| Compound | Space group | Case | Functional | Remark | Result |
|---|---|---|---|---|---|
| interstitial H near the interface of nitrided SiO2 on Si(110) | - | amorphous SiO2 layer, 0.5 Å away from interface 1, bonded to 1 nitrogen when the charge is +1 and to 1 silicon when it is -1 | r2SCAN | one site in one model; shallow levels aren't counted | equilibrium charge state for any Fermi level position in the Si gap 1 e |
| SiF4 + TiCl4 → SiClF3 + TiCl3F ligand-exchange transition state in the gas phase | - | singlet PES | ωB97X-D3(BJ) | - | breaking silicon–fluorine bond distance 1.74 Å; Mayer bond index of the breaking Si···F bond 0.73; breaking titanium–chlorine bond distance 2.37 Å; Mayer bond index of the breaking Ti···Cl bond 0.69; bond-forming Si···Cl distance 2.30 Å; Mayer bond order of the forming Si-Cl bond 0.66 |
| the reaction Ir(cyclo[CH2CHCHCHCHCH])* → Ir* + cyclo[CH2CHCHCHCHCH]* on Ir(100) | - | - | RPBE//rev-vdW-DF2 | this method puts whole depositions too far uphill | ΔE of reaction with adsorbates at infinite separation 0.01 eV |
| Ti2CN | I4_1/amd, #141 | Zn substitutional on N, alloy with ordered site occupancies | optB86b-vdW on r²SCAN geometries | not checked against measurements | heat of solution of zinc (references: bulk Zn, N2) 6.34 eV |
| amorphous Ga-Zn oxide (Ga:Zn = 1:1) | - | Zn atom (bonded to 3 O; 3.96 Å from the defect) at an O vacancy (charge +2; the missing O was bonded to 2 Ga and 1 Zn; nearest metals Ga at 2.7 Å, Ga at 3.2 Å, Ga at 3.3 Å, Zn at 3.4 Å and Ga at 3.5 Å) | HSE06 on r²SCAN geometries | such values missed their lab check; a learned potential made the glass; includes a lasting rearrangement of the glass | zinc-67 quadrupolar coupling C_Q 49.3 MHz |
| hydroxyl-covered monoclinic ZrO2(001) with 7.5 bridged OH groups per nm² | - | band of the O-H stretch of OH bonded to Mo and two Zr (one mode per cell) at the reacting site after the step O-H* + MoO2Cl2 → O-MoO2Cl* + HCl, simulation cell of 1.1 nm² | r²SCAN+rVV10 | not checked against measurements; the product may have lower forms | IR intensity per cell from the dynamic dipole normal to the surface 8.2 km/mol |
| 2D α-In2Se3-like AlGaSeTe2 with the bottom-to-top atomic sequence Te-Al-Se-Ga-Te | - | reversed polarity (4-fold metal at top), cell clamped to the polar one (4-fold metal at bottom) | r2SCAN | not checked against measurements; the polar form is unstable | energy of the valence band top measured from the vacuum level above -4.558 eV; conduction band edge with respect to the vacuum level above the slab -3.455 eV |
| otherwise hydrogen-terminated Ge(001) 2x1 surface | - | reaction CH3* + H* → CH4(g) (recombinative desorption) at neighbouring atoms of two dimers in one row (Ge-CH3 and Ge-H), surface supercell of 2.56 nm² | r²SCAN+rVV10 | - | zero-point energy correction to the activation energy -0.11 eV; ZPE correction to the reaction energy, with separated products as the final state 0.01 eV |
| solid C3H9BF3P (SMILES C[P+](C)(C)[B-](F)(F)F) | - | molecular crystal, space group P21/m, Z = 2 in the primitive cell | r²SCAN+rVV10//rev-vdW-DF2 | the same calculation in rev-vdW-DF2 missed its lab check on differences between like compounds; melting and decomposition are ignored | log10 of the vapor pressure in Pa at 25 °C -2.2; log10 of the vapor pressure in Pa at 50 °C -0.8; log10 of the vapor pressure in Pa at 100 °C 1.4; log10 of the vapor pressure in Pa at 150 °C 3.0; T_sub at a vapor pressure of 1 Torr 394 K |
| (0001) face of beta-Si3N4 carrying 6.0 NH2 and 6.0 NH groups per square nanometer | - | etch step (*N)GeF3 + HF(g) → *NH + GeF4(g) (HF breaking the last Ge-N back bond; once the site has reacted with 2 HF; Ge in place of the reacting Si atom; the site also has a dative bond to *NH; the site also has a dative bond to *NH2), in-plane cell area of 1.50 nm² | r²SCAN+rVV10 | other bonds change too; the reference surface relaxed to a lower form | ZPE correction to the activation energy from the adsorbed state -0.09 eV; ΔE_ZPE of the transition state vs. separated reactants -0.04 eV; zero-point energy correction to the reaction energy from separated reactants to separated products 0.04 eV |
| clean anatase TiO2(101) | - | Cl atom (bonded to Mo, and to Ti of the surface; Cl-Mo 2.43 Å, Cl-surface Ti 2.65 Å) of intact adsorbed MoOCl4, 0.86 nm⁻² coverage | r²SCAN on r²SCAN+rVV10 geometries | partly dissociated, with a bond stretched by over 18%; at best metastable, as a reacted form is lower | ground-state QTAIM charge of Cl -0.55 e; final-state Bader charge of Cl, including the core-hole charge 0.05 e; Bader electrons gained by the adsorbate upon core-hole creation (overestimates the charge transfer) 0.21 |
| oxygen interstitial defect in amorphous In-Ga-Zn oxide of metal composition In:Ga:Zn = 4:1:1 | - | site whose q = 0 relaxed structure is a peroxide, cation distances 2.01 Å (Zn), 2.21 Å (In) and 2.65 Å (In) for one O, 2.20 and 2.26 Å (both In) for the other, n-type limit with EF at the CBM, ½O2 reservoir | HISS | a learned potential made the glass; not checked against measurements, and a related check on crystals missed; a single hole may be bound too weakly; one site in one model; includes a lasting rearrangement of the glass | ΔEf (charge -1) -0.31 eV |
| a shorted capacitor of wurtzite Al0.67Sc0.33N (0001) between Ti-ended TiN(111) electrodes | - | 8 cation planes thick, ordered alloy with zigzag chains of the rarer cation, rock-salt TiN strained to fit the film, single domain, with Y in place of all the outermost cations at its top interface, polarized away from the top interface, planes counted from the interface that the polarization points away from | r²SCAN+rVV10 | not checked against measurements; the electrode is strained by up to 5.6% | DOS at the Fermi level in cation layer 7 0.0053 per eV per cation; DOS at the Fermi level in cation layer 8 0.018 per eV per cation |
| gaseous Bi(SiH3)2 | - | name: bis(silyl)bismuth | binary-encounter-Bethe (BEB) theory on G0W0 levels//ωB97X-D3(BJ) | not checked against measurements | electron energy E_max at peak ionization cross section 52 eV |
| AlAs | F-43m | under a constant hydrostatic pressure of 4 GPa, in tension along [111], other stresses relaxed, stress and strain counted from the hydrostatic state | PBEsol | - | true tensile stress at 1% strain 1.34 GPa; true tensile stress at 2.5% strain 3.34 GPa; true tensile stress at 5% strain 6.61 GPa; true tensile stress at 7.5% strain 9.80 GPa; true tensile stress at 10% strain 12.7 GPa; true tensile stress at 12.5% strain 15.2 GPa |
| Cu_Si at the Σ3 (112)[1-10] STGB in fluorite-type CoSi2 | - | 0.96 solutes per nm² of boundary | RPBE | not checked against measurements | most-stable-site segregation energy, bulk CoSi2 same-site reference, negative when bound -1.06 eV |
| amorphous GaZnO_x (Ga/Zn = 5/1) | - | O atom (bonded to 2 Ga and 1 Zn; 2.61 Å from the defect) at interstitial H (charge -1; as H on metal; nearest metals Ga at 1.6 Å, Zn at 1.9 Å, Ga at 3.0 Å, Ga at 3.2 Å and Ga at 3.2 Å) | r2SCAN | such values missed their lab check; a learned potential made the glass; usually not the lowest form at this charge | oxygen-17 quadrupolar coupling C_Q 4.75 MHz; quadrupole asymmetry parameter η 0.23 |
| RuSi | Pm-3m | interstitial Rh | r2SCAN | - | Rh Bader charge -1.29 e; Rh site moment, m(Rh) 0 μB; relaxation volume ΔV_rel 27.7 Å^3; minimum Rh-Si distance 2.14 Å; minimum Rh-Ru distance 2.22 Å |
| bare Rh(111) | - | Cl atom (bonded to Ta, and to 2 Rh of the surface; one of 2 alike) of intact adsorbed TaCl5, coverage 1.01 per nm² | PBEsol ΔSCF on r²SCAN+rVV10 geometries | not checked against measurements | ΔEB(Cl 2p3/2) + Φ(adsorbate-free surface), relative to the average over 5 Cl bonded to Ta in gaseous TaCl5 -1.87 eV |
| gaseous SnCl2(C2H4) | - | name: dichloro(ethylene)tin | binary-encounter-Bethe (BEB) theory on G0W0 levels//ωB97X-D3(BJ) | not checked against measurements | total ionisation cross section σ_ion for 70 eV electrons 17.0 Å²; total ionisation cross section σ_ion for 100 eV electrons 16.0 Å²; total ionisation cross section σ_ion for 200 eV electrons 12.1 Å²; total ionisation cross section σ_ion for 500 eV electrons 6.81 Å²; total ionisation cross section σ_ion for 1000 eV electrons 4.06 Å² |
| hafnium monocarbide (HfC) | Fm-3m, #225 | vacancy-mediated migration of Pt, on the C sublattice, in a pair with one C vacancy | r2SCAN | - | m_Pt, lowest-energy state 0 μB; relaxation volume Ω_rel of the lowest-energy state 17.4 Å^3; minimum Pt-Hf distance in the ground state 2.49 Å; minimum Pt-C distance in the ground state 3.23 Å |
| monoclinic HfO2 | P21/c | Ta on Hf's site next to interstitial H, net spin 0 μB at charge 0 and 1 μB at charge -1 | HISS | - | mass-weighted displacement ΔQ between charge states 0 and -1 1.87 amu^½ Å; largest atom displacement on changing charge state, 0/-1 0.19 Å |
| InGaZnO4 | P2/m | N on O's site next to N on O's site, Ga and Zn ordered in rows, charge -1, spin 1/2, on the O site with 2 Ga and 2 Zn at a mean 2.03 Å and the O site with 2 Ga and 2 Zn at a mean 2.03 Å, about C1 symmetry, nucleus: N with 2 Ga at 1.86 to 1.87 Å and 2 Zn at 1.94 to 2.07 Å, part of the defect, 3.32 Å from the atom with the most spin | DD-PBE0 on HSE06 geometries | - | isotropic part of the nitrogen-14 hyperfine tensor -0.38 MHz; dipolar hyperfine coupling T of ¹⁴N (A∥ = A_iso + 2T) 0.27 MHz; ¹⁴N quadrupole coupling constant e²qQ/h -1.69 MHz; net spin within the atom's Voronoi cell 0.003 electrons |
| dissociation of adsorbed AlH(CH2CHCH2) into adsorbed AlH and CH2CHCH2 on the Al-terminated Ni2Al3(10-11) surface | - | - | RPBE//rev-vdW-DF2 | the saddle has no imaginary mode on a rigid slab; the barrier may be too low, as DFT didn't follow the whole path; the barrier may be far too high, as the path may not begin at the reactant's lowest pose | activation barrier relative to the adsorbed reactant 0.60 eV |
| HfZrO4 | Pc | Al on Zr's site next to interstitial H, polar orthorhombic phase, Hf and Zr in alternate (001) planes, charge +1, spin 1/2, about C1 symmetry, nucleus: Zr with 7 O at 2.04 to 2.25 Å, 2.04 Å from the atom with the most spin | DD-PBE0 on HSE06 geometries | a lower, rearranged state exists | ⁹¹Zr nuclear quadrupole coupling constant (NQCC) 32.3 MHz; net spin within the atom's Voronoi cell -0.018 electrons |
| MoOBr2–O bond-breaking step MoO2Br2* → MoOBr2* + O* on Si-terminated t-MoSi2(112) with 4.0 N(CH3)2 nm⁻² preadsorbed | - | A = 1.24 nm² | r²SCAN+rVV10//rev-vdW-DF2 | the same calculation in rev-vdW-DF2 missed its lab check on clean surfaces' barriers; the surface itself rearranges; any barrier to entering the layer is left out | Ea,app (from the gas-phase reactant) -2.89 eV |
| ZrO2 (polar orthorhombic, No. 29) doped with Sc and V on 3.12% and 3.12% of the cation sites respectively | - | zero pressure, single Zr30ScVO64 SQS realization, uniform (no nucleation or domain walls) switching through the tetragonal phase | LDA | not checked against measurements; probably an upper bound | ferroelectric switching barrier 27.4 meV per formula unit |
| bare (1-102) surface of α-Al2O3 | - | ordered monolayer of C6H6O (R-OH → RO* + H*, R = phenyl, H* on a surface anion), packing density 4.11 molecules/nm², 2 per supercell | BEEF-vdW on rev-vdW-DF2 geometries | not checked against measurements | grafting energy per molecule from the vapour onto the ungrafted surface (favourable when negative) -1.65 eV |
| amorphous In-Ga-Zn oxide (In:Ga:Zn = 1:4:1) | - | Ga atom (bonded to 4 O at 1.86 to 1.90 Å), defect-free, quenched sample 5 | LAK on r²SCAN geometries | such values missed their lab check; a learned potential made the glass; the sign means little, as η is near 1 | ⁷¹Ga C_Q 17.5 MHz |
| dissociation of adsorbed CF into C* and F* on Pt(111) | - | - | rev-vdW-DF2 | - | r(C···F) of the scissile bond in the transition structure 2.03 Å; imaginary frequency of the transition state (magnitude, rigid slab) 187 cm-1; net adsorbate charge at the transition state from Bader analysis -0.62 e; ZPE correction to the forward barrier -0.05 eV |
| substitutional Cu on the Co site at the CSL interface of B20-type CoSi(001) against O-terminated α-quartz SiO2(0001) | - | 1 solute per 1.54 nm², 8:7 surface unit cell match, twist angle 0°, SiO2 strain 2.9% and 1.8% | RPBE | the same calculation in r2SCAN missed its lab check; an idealized interface, with no sites tried inside the SiO2; the partner has distorted; the host has moments that may be an artifact; the interface was relaxed in a higher electronic state; the fracture surfaces are metastable; the conductor would break within itself first; the bare oxygen-rich face may have a lower form | change in Griffith work of interfacial separation per solute atom (Rice-Wang, negative if embrittling), solute on the CoSi fracture surface -0.19 eV |
| gaseous PdMe | - | name: methylpalladium | G0W0@ωB97X-D3(BJ)//ωB97X-D3(BJ) | not checked against measurements | binding energy of occupied level 1 counted down from the HOMO, degenerate levels counted once 7.8 eV; binding energy of occupied level 2 counted down from the HOMO, degenerate levels counted once 8.8 eV; binding energy of occupied level 3 counted down from the HOMO, degenerate levels counted once 9.3 eV; binding energy of occupied level 4 counted down from the HOMO, degenerate levels counted once 9.4 eV; binding energy of occupied level 5 counted down from the HOMO, degenerate levels counted once 10.3 eV; binding energy of occupied level 6 counted down from the HOMO, degenerate levels counted once 11.3 eV |